Computed values

According to r²SCAN+rVV10, HfPt2Se4Te2 (space group P-3m1) (on the lattice of TiPt2Se4Te2) has a wavenumber of the lowest-lying optical phonon at the Brillouin zone centre (negative if imaginary) of 25.78 1/cm.

At the GGA-PBEsol level, Pt2SSe (space group P-4m2) (-3% uniaxial deformation along [110]) shows a wavenumber of the lowest-lying optical phonon at the Brillouin zone centre (negative if imaginary) of 95.98 1/cm.

At the SevenNet-l3i5 (machine-learned potential) level, CaMnF6 (space group R-3) ((0001) plane strained biaxially by +1.5%) shows a wavenumber of the lowest-lying optical phonon at the Brillouin zone centre (negative if imaginary) of 31.53 1/cm.

At the r2SCAN meta-GGA level, GaAl4P3As2 (space group R3m) shows a calculated bandgap energy of 1.43 eV.

At the HSE06 hybrid DFT level, Zr3In (space group P63/mmc) shows a calculated bandgap energy of 0.00 eV.

According to r2SCAN meta-GGA, Cs3KAu2AsP (space group Pm) has a lattice constant a of 6.478 Å, a cell parameter along the b axis of 6.628 Å, a cell parameter along the c axis of 6.840 Å, a mass per unit volume of 5.619 g cm⁻³, a nearest-neighbor distance averaged over all atoms of 3.017 Å and a β (conventional cell) of 109.4 °.

According to GGA-PBEsol, TaVPt6 (space group Cmmm) ((001) plane strained biaxially by +2.4%) has a wavenumber of the lowest-lying optical phonon at the Brillouin zone centre (negative if imaginary) of 48.51 1/cm.

According to MACE-MPA-0 (machine-learned potential), CaMg2P2O8 (space group P-3) has an atomic volume of 13.8 Å³ per atom.

According to HSE06 hybrid DFT, V5Zn (space group Cmmm) has an atomic volume of 13.3 Å³ per atom.

According to HSE06 hybrid DFT, YTlSe2 (space group P63/mmc) has a calculated bandgap energy of 1.80 eV.

At the DFT-LDA level, Sn2Ge2STe3 (space group R3m) (remark: doubtful) shows a harmonic mean of the directional hole effective masses of 0.105 mₑ.

At the r2SCAN meta-GGA level, Sc4TiO8 (space group C2/m) (+1.5% biaxial strain in the (010) plane) shows a lattice constant a of 12.14 Å, a cell parameter along the b axis of 3.087 Å, a cell parameter along the c axis of 10.28 Å, a mass per unit volume of 3.650 g cm⁻³, a nearest-neighbor distance averaged over all atoms of 2.007 Å and a minimum distance from O to its nearest neighbors of 1.989 Å.